According to DFT (PBEsol), alpha-V2O5 in Pmmn (-1.2% biaxial strain in the (001) plane) has a hole mass (harmonic mean over directions) of 3.577 m_e, an energy relative to the unstrained cell of 2.573 meV/atom and a mean in-plane stress, positive in tension of -2.879 GPa.
According to DFT (PBE), ZnBi₂GeO₆ in R3 has a hole mass (harmonic mean over directions) of 2.076 m_e.